{"compound": "tetragonal Zr4BiSb", "space_group": "I4mm", "method": "r²SCAN", "Sb 5s orbital occupancy per atom": 1.4, "occupied Sb 5s band center relative to the Fermi level [eV]": -10.37, "Sb 5p orbital occupancy per atom": 3.6, "occupied Sb 5p band center relative to the Fermi level [eV]": -3.75}
{"compound": "ZrBe2", "space_group": "P6/mmm", "method": "r²SCAN", "σ_abs/V for a small spherical nanoparticle in water at λ = 400–700 nm [μm²/μm³]": 25, "σ_abs/V for a small spherical nanoparticle in water at λ = 700–1350 nm [μm²/μm³]": 5.7}
{"compound": "matlockite-type gadolinium oxychloride", "method": "r²SCAN", "m_e* [m0]": 2.90}
{"compound": "tetragonal FrYSe4", "space_group": "P4/nbm", "method": "r2SCAN+rVV10 shifted to the HSE06 gap", "calculated absorption edge offset above E_g [eV]": 1.20, "photon energy hν at the 10 per micron onset of direct absorption [eV]": 2.74, "absorption coefficient at 589 nm from direct transitions [per μm]": 0.00, "theoretical maximum power conversion efficiency of a 0.5 μm thick solar cell from direct absorption [%]": 6.0}
{"compound": "Cs2RbNpBr6", "space_group": "P21/c", "method": "r2SCAN+U", "⟨q_Bader⟩(Cs) [e]": 0.87, "⟨q_Bader⟩(Rb) [e]": 0.85, "⟨q_Bader⟩(Np) [e]": 2.00, "⟨q_Bader⟩(Br) [e]": -0.77}
{"compound": "tetragonal Sr2Pd4GaAs3", "space_group": "P-4m2", "method": "r²SCAN", "stiffness coefficient c11 [GPa]": 134, "stiffness coefficient c12 [GPa]": 55.4, "stiffness coefficient c13 [GPa]": 83.9, "stiffness coefficient c33 [GPa]": 133, "stiffness coefficient c44 [GPa]": 37.6, "stiffness coefficient c66 [GPa]": 23.6}
{"compound": "Co2Si", "space_group": "Pbcm", "method": "r²SCAN", "⟨q_Bader⟩(Co) [e]": -0.15, "⟨q_Bader⟩(Si) [e]": 0.30}
{"compound": "tetragonal Y5Au4Zn", "space_group": "P4/mmm", "method": "r²SCAN", "reflection dip wavelength λ_dip [nm]": 410, "reflectivity at the bottom of the spectral dip [%]": 33}
{"compound": "CaIrGa6", "space_group": "P4/mmm", "method": "r²SCAN", "color coordinate L*": 78, "a* coordinate in CIELAB color space": 2, "CIELAB yellow-blue coordinate b*": 0.00, "CIELAB chroma C*": 2}
{"compound": "rhombohedral Y3Ni8In", "space_group": "R3m", "method": "r²SCAN", "unscreened intraband plasma energy [eV]": 2.55, "lowest bare plasma energy over all polarisations [eV]": 2.24, "energy of the lowest-lying plasmon [eV]": 13.52, "localized surface plasmon resonance quality factor −ε_1/ε_2 at 633 nm": 0.22, "fraction of incident sunlight absorbed by an opaque specimen [%]": 39, "VLT (10 nm film) [%]": 25}
{"compound": "monoclinic V5(PO4)2(P2O7)2", "space_group": "P2_1/c", "method": "HSE", "largest sphere-integrated V moment magnitude [μB]": 1.86}
{"compound": "trigonal LiCaVF6", "space_group": "P312", "method": "r2SCAN+U", "minimum V–F interatomic distance [Å]": 1.94, "minimum Li–F interatomic distance [Å]": 2.02, "minimum Ca–F interatomic distance [Å]": 2.27}
{"compound": "C5H9NS2", "space_group": "P-1", "method": "r2SCAN+rVV10", "stiffness coefficient c45 [GPa]": -0.1, "stiffness coefficient c46 [GPa]": -3.0, "stiffness coefficient c56 [GPa]": -0.8}
{"compound": "cubic Ba3Ir4In4", "space_group": "I-43m", "method": "r²SCAN", "magnitude of e²qQ/h at the In site [MHz]": 398, "max. NQR freq. (In) [MHz]": 66.3}
{"compound": "orthorhombic YNiHf2N4", "space_group": "Cmcm", "method": "r²SCAN", "volume per atom [Å3/atom]": 11.8}
{"compound": "ZrCuSi", "space_group": "Pnma", "method": "r²SCAN", "Zr 4d orbital occupancy per atom": 3.2, "occupied Zr 4d band center relative to the Fermi level [eV]": -2.33, "Cu 3d orbital occupancy per atom": 9.6, "occupied Cu 3d band center relative to the Fermi level [eV]": -3.89, "Si 3p orbital occupancy per atom": 3.3, "occupied Si 3p band center relative to the Fermi level [eV]": -3.38}
{"compound": "monoclinic C12H11ClFeO", "space_group": "P2_1", "method": "r2SCAN+rVV10 shifted to the HSE06 gap", "photon energy hν at the 1 per micron onset of direct absorption [eV]": 4.00, "calculated absorption edge offset above E_g [eV]": 0.08, "photon energy hν at the 10 per micron onset of direct absorption [eV]": 4.15, "absorption coefficient at 589 nm from direct transitions [per μm]": 0.00, "theoretical maximum power conversion efficiency of a 0.5 μm thick solar cell from direct absorption [%]": 0.0}
{"compound": "monoclinic ZrPdZn11", "space_group": "C2/m", "method": "r²SCAN", "enthalpy of formation [eV atom⁻¹]": -0.23}
{"compound": "monoclinic LiY2PtO6", "space_group": "P2_1/c", "method": "r²SCAN", "m_e* [m0]": 3.50}
{"compound": "tetragonal CaLa2Pt2", "space_group": "P4/mbm", "method": "r²SCAN", "interband part of Im ε(ω) at a photon energy of 3 eV": 11, "interband part of Im ε(ω) at a photon energy of 5 eV": 7.4}
{"compound": "Ca2Pt7GaAs3", "space_group": "I-4m2", "method": "r²SCAN", "unscreened intraband plasma energy [eV]": 2.20, "lowest bare plasma energy over all polarisations [eV]": 1.16, "energy of the lowest-lying plasmon [eV]": 14.51, "localized surface plasmon resonance quality factor −ε_1/ε_2 at 633 nm": 0.09, "fraction of incident sunlight absorbed by an opaque specimen [%]": 44, "VLT (10 nm film) [%]": 23}
{"compound": "cubic Pt3Bi2S2", "space_group": "I2_13", "method": "r²SCAN", "remark": "metallic, and in good metals electrons carry most of the heat", "ratio of bulk modulus to shear modulus": 6.74, "longitudinal elastic wave velocity (v_l) [km s⁻¹]": 2.91, "v_t [km s⁻¹]": 1.02, "Debye sound velocity v_D [km s⁻¹]": 1.16, "Θ_D [K]": 124, "minimum lattice thermal conductivity κ_min [W/mK]": 0.35}
{"compound": "CeCo9Ge4", "space_group": "I4/mcm", "method": "r²SCAN", "magnetization M [μB/atom]": 0.99}
{"compound": "tetragonal LiAlBr4 (lithium tetrabromoaluminate)", "space_group": "I-4", "method": "r2SCAN+rVV10", "energy above the ground-state hull [meV atom⁻¹]": 7, "crystal binding energy relative to isolated atoms [eV atom⁻¹]": 3.31, "calculated density [g/cm³]": 3.29}